According to RPBE//r²SCAN+rVV10, Ag(111) + 1.2 F/nm² (adsorbed on the bare surface) (0.86 nm² cell) (remark: r2SCAN+rVV10 missed its lab check on level shifts) has a surface work function of 4.60 eV and a ΔΦ relative to the unmodified surface of 0.34 eV.

According to rev-vdW-DF2, an adlayer of atomic N on Al-terminated Ni2Al3(10-11) (1.21 nm² cell) has a work function at a coverage of 0.8 per nm² of 3.85 eV, an average Bader charge per adsorbate at a coverage of 0.8 nm⁻² of -2.45 e, a work function at a coverage of 2.5 per nm² of 3.88 eV, an average Bader charge per adsorbate at a coverage of 2.5 nm⁻² of -2.44 e, a work function at a coverage of 4.1 per nm² of 4.02 eV and an average Bader charge per adsorbate at a coverage of 4.1 nm⁻² of -2.42 e.

At the RPBE on rescaled r²SCAN geometries level, a free-standing 1.24 nm thick (010) film of TiSi2 (space group Fddd) (with a the shortest axis and c the longest, 18 atomic layers, both faces Si-terminated and cut 0.72 Å above the next Ti layer, with 4.9 O atoms/nm² adsorbed in an ordered layer on the top face) (remark: this method missed its lab check on elements' work functions) shows a WF (avg. of top and bottom faces) of 4.81 eV.

At the RPBE on rescaled PBEsol geometries level, a free-standing 0.73 nm diameter [100] nanowire of nickel (space group Fm-3m, cubic) (14 atoms per repeat) (remark: this method missed its lab check on elements' work functions) shows a Φ of 4.24 eV.

According to DFT (r2SCAN), a free-standing 0.22 nm thick (0001) film of tantalum disilicide (space group P6222, hexagonal) (1 atomic layer) (remark: this method missed its lab check on elements' work functions; the relaxation wasn't fully converged; magnetic here, unlike the bulk, perhaps spuriously; the density wasn't fully converged) has a Φ of 4.14 eV.

According to RPBE on rescaled r²SCAN geometries, a free-standing 0.61 nm diameter [0001] nanowire of Cu2Al3 (space group P-3m1) (10 atoms per repeat, as Al6Cu4) (remark: this method missed its lab check on elements' work functions; partly reconstructed from the ideal cut; counted from a Fermi level inside its gap) has a Φ of 4.14 eV.

At the RPBE//r²SCAN+rVV10 level, Au(100) + 0.7 I/nm² (adsorbed on the bare surface) (1.34 nm² cell) (remark: r2SCAN+rVV10 missed its lab check on level shifts) shows a surface work function of 4.89 eV and a ΔΦ relative to the unmodified surface of 0.04 eV.

According to rev-vdW-DF2, an adlayer of MoCp on Si-terminated Mo5Si3(110) (1.68 nm² cell) has a work function at a coverage of 2.4 per nm² of 4.06 eV, an average Bader charge per adsorbate at a coverage of 2.4 nm⁻² of 0.18 e, a work function at a coverage of 3.0 per nm² of 3.98 eV, an average Bader charge per adsorbate at a coverage of 3.0 nm⁻² of 0.15 e, a work function at a coverage of 3.6 per nm² of 3.69 eV and an average Bader charge per adsorbate at a coverage of 3.6 nm⁻² of 0.13 e.

According to rev-vdW-DF2, AlCl overlayer on RuAl(110) with both Al and Ru exposed (1.01 nm² cell) has a work function at a coverage of 9.9 per nm² of 5.43 eV, an average Bader charge per adsorbate at a coverage of 9.9 nm⁻² of 1.00 e, a work function at a coverage of 10.9 per nm² of 5.43 eV, an average Bader charge per adsorbate at a coverage of 10.9 nm⁻² of 0.97 e, a work function at a coverage of 11.8 per nm² of 4.70 eV and an average Bader charge per adsorbate at a coverage of 11.8 nm⁻² of 0.93 e.

At the RPBE on rescaled r²SCAN geometries level, a free-standing 2.05 nm diameter [0001] nanowire of molybdenum phosphide (space group P-6m2, hexagonal) (73 atoms per repeat, as Mo37P36) (remark: this method missed its lab check on elements' work functions) shows a Φ of 4.24 eV.

At the RPBE on rescaled r²SCAN geometries level, a free-standing 3.06 nm thick (100) film of ruthenium monosilicide (space group Pm-3m, cubic) (21 atomic layers, both faces Si-terminated) (remark: this method missed its lab check on elements' work functions) shows a Φ of 5.29 eV.

According to DFT (r2SCAN), a free-standing 0.36 nm thick (110) film of Al2Sc (space group Fd-3m, cubic) (3 atomic layers, both faces Al-terminated) (remark: this method missed its lab check on elements' work functions; magnetic here, unlike the bulk, perhaps spuriously) has a Φ of 4.43 eV.

At the DFT (r2SCAN) level, a free-standing 0.89 nm thick (001) film of Cu3Al (space group Pmmn, orthorhombic) (with the a axis shorter than b, 8 atomic layers, both faces Al/Cu-terminated and cut 0.77 Å above the next Cu layer) (remark: this method missed its lab check on elements' work functions) shows a Φ of 4.54 eV.

According to RPBE//r²SCAN+rVV10, initially bare NbN(100), after adsorbing 7.7 H per nm² (0.78 nm² cell) (remark: a rebuilt layer, which a real surface needn't reach) has a surface work function of 2.85 eV and a ΔΦ relative to the unmodified surface of -0.15 eV.

At the PBEsol on rescaled r²SCAN geometries level, a free-standing 1.89 nm thick (110) film of hafnium disilicide (space group Cmcm, orthorhombic) (32 atomic layers, both faces Si-terminated and cut 0.38 Å above the next Si layer) (remark: this method missed its lab check on elements' work functions) shows a Φ of 4.88 eV.

According to DFT (r2SCAN), a free-standing 0.97 nm diameter [110] nanowire of OsSi (space group Pm-3m) (24 atoms per repeat, as Os12Si12) (remark: this method missed its lab check on elements' work functions) has a Φ of 4.58 eV.